Simulation summary

With r2SCAN, we obtain for Cu7Au4Ge (P-1, No. 2) a ⟨V_Bader⟩(Cu) of 11.5 Å^3, a ⟨V_Bader⟩(Au) of 19.3 Å^3 and a ⟨V_Bader⟩(Ge) of 15.2 Å^3.
Calculations on CeMg2TiN4 (Pmn2_1, No. 31) with r2SCAN yield a ⟨V_Bader⟩(Ce) of 17.6 Å^3, a ⟨V_Bader⟩(Mg) of 5.3 Å^3, a ⟨V_Bader⟩(Ti) of 8.5 Å^3 and a ⟨V_Bader⟩(N) of 17.9 Å^3.
With r2SCAN, we obtain for SrCoZr2N4 (Cmcm, No. 63) a ⟨V_Bader⟩(Sr) of 16.0 Å^3, a ⟨V_Bader⟩(Co) of 9.5 Å^3, a ⟨V_Bader⟩(Zr) of 11.0 Å^3 and a ⟨V_Bader⟩(N) of 14.1 Å^3.
With r2SCAN, we obtain for CeTcPH (P4/nmm) a ⟨V_Bader⟩(Ce) of 19.9 Å^3, a ⟨V_Bader⟩(Tc) of 15.6 Å^3, a ⟨V_Bader⟩(P) of 19.0 Å^3 and a ⟨V_Bader⟩(H) of 8.5 Å^3.
Calculations on Ca6Ag5Ge (Cmmm, No. 65) with r2SCAN yield a ⟨V_Bader⟩(Ca) of 14.9 Å^3, a ⟨V_Bader⟩(Ag) of 33.9 Å^3 and a ⟨V_Bader⟩(Ge) of 37.9 Å^3.
Calculations on Li2PbCuF8 (Cmmm, No. 65) with r2SCAN+U yield a ⟨V_Bader⟩(Li) of 3.1 Å^3, a ⟨V_Bader⟩(Pb) of 12.8 Å^3, a ⟨V_Bader⟩(Cu) of 9.2 Å^3 and a ⟨V_Bader⟩(F) of 14.1 Å^3.
With r2SCAN, we obtain for Y4CuAl12 (Im-3m, No. 229) a ⟨V_Bader⟩(Y) of 16.0 Å^3, a ⟨V_Bader⟩(Cu) of 24.8 Å^3 and a ⟨V_Bader⟩(Al) of 19.1 Å^3.
Calculations on Y2Ni4Ge3P (P4mm, No. 99) with r2SCAN yield a ⟨V_Bader⟩(Y) of 14.8 Å^3, a ⟨V_Bader⟩(Ni) of 13.3 Å^3, a ⟨V_Bader⟩(Ge) of 17.8 Å^3 and a ⟨V_Bader⟩(P) of 17.7 Å^3.